First-principles data

Task: estimate the DFT (LDA) result for the (010) orthorhombic AuRbCsP surface [Ama2] (7.6 Å thick layer).
Answer: calculated band gap 0.0 eV